First-principles data

Q: What does r2SCAN+rVV10 give for a surface Ga atom (bonded to 4 O; 4.7 Å below the adsorbate-free surface's top heavy atom) beside the adsorbed product of the step O-Sn(OMe)3* + H2O → O-Sn(OH)(OMe)2* + MeOH (earlier: Sn(OMe)4 monomer binds at O-H and loses OMe as MeOH) on amorphous InGaZnO$_{4}$ with a surface OH density of 6.9 nm⁻² (coverage 0.86 per nm²) (remark: one small patch, and a learned potential made the glass; the surface is metastable, as it has a lower form; the product may have lower forms)?
A: The minimum Ga–O bond length is 1.86 Å and the max. Ga-O bond distance is 1.88 Å.